First-principles data

- W2Ti2S7Se in P3m1, No. 156: r2SCAN+SOC DOS within ~0.4 eV of EF 0.256 states/eV per atom
- Sc6Sb2PS3 in C2/m, No. 12: r2SCAN DOS within ~0.4 eV of EF 0.413 states/eV per atom
- Y2PtGa in Amm2, No. 38: PBEsol DOS within ~0.4 eV of EF 0.774 states/eV per atom, highest Γ-point phonon frequency of the simulation cell 197.9 cm^-1
- Ni6Au3Zn2Cu in C2/m: rev-vdW-DF2 DOS within ~0.4 eV of EF 1.095 states/eV per atom, near-EF spin polarization -26.75 %, largest local spin magnetic moment μ_spin 0.307 μ_B
- Zr3Ta6BC2 in C2/m: PBEsol DOS within ~0.4 eV of EF 0.589 states/eV per atom, highest Γ-point phonon frequency of the simulation cell 744.0 cm^-1, alloy formation enthalpy from the Cmmm parent compounds ZrTa2C and ZrTa2B -6.000 meV atom⁻¹
- Ni2PdCu3P6 in R-3: r2SCAN DOS within ~0.4 eV of EF 0.343 states/eV per atom, highest Γ-point phonon frequency of the simulation cell 342.9 cm^-1, alloy formation enthalpy from the P-3m1 parent compounds NiCuP2 and PdCuP2 12.98 meV atom⁻¹
- Zr3P4 in I-43d, No. 220: mBEEF DOS within ~0.4 eV of EF 0.177 states/eV per atom
- ZnAg3Zr4Bi4 in I4mm, on the lattice of Mg3ZnZr4Bi4: LDA DOS within ~0.4 eV of EF 0.801 states/eV per atom
- CoCu2Al3 in C2/m, No. 12: MS-B86bl DOS within ~0.4 eV of EF 0.378 states/eV per atom
- TiRh in Cmmm, No. 65: HISS DOS within ~0.4 eV of EF 0.409 states/eV per atom
- Sc6As2PSe3 in C2/m: SCAN DOS within ~0.4 eV of EF 0.400 states/eV per atom
- Hf3Zr3Rh4Cu2 in I4/mmm: PBEsol DOS within ~0.4 eV of EF 0.801 states/eV per atom, G_VRH 45.51 GPa, Young's modulus (Voigt–Reuss–Hill average) 125.2 GPa, highest Γ-point phonon frequency of the simulation cell 198.8 cm^-1, alloy formation enthalpy from the P4/mmm parent compounds Hf3Rh2Cu and Zr3Rh2Cu 0.103 meV atom⁻¹, ν (Hill average) 0.376